Calculated properties

With DD-PBE0 on HSE06 geometries, we obtain for Pd substituting for Mg in MgO (charge 0, spin 1, about Oh symmetry, nucleus: Mg with 6 O at 2.10 to 2.11 Å, 2.98 Å from the atom with the most spin, mean of 12 alike) (remark: the isotropic part lacks core polarization) an isotropic hyperfine constant a(²⁵Mg) of 0.36 MHz and a b(²⁵Mg) = (A∥ − a)/2 of -0.13 MHz.